Calculated properties

Ba2YOsO6 [Fm-3m]
functional: r2SCAN meta-GGA
density: 7.36 g/cm³
energy above competing phases: -99 meV/atom
cohesive energy: 6.11 eV/atom